Computed values

[HSE] Ga_Si point defect close to the interface of amorphous SiO2 on amorphous InGaZnO4, 4-coordinated site (all O) in amorphous SiO2, 1.3 Å away from interface 1 (remark: one site in one model; a metastable level; this method missed its lab check; includes rebonding): vertical level above valence band of amorphous InGaZnO4 (charge 0 to -1) = 2.56 eV, relaxation energy after the vertical transition (charge 0 to -1) = 1.90 eV, mass-weighted displacement ΔQ between the charge states (0/-1) = 12.7 amu^½ Å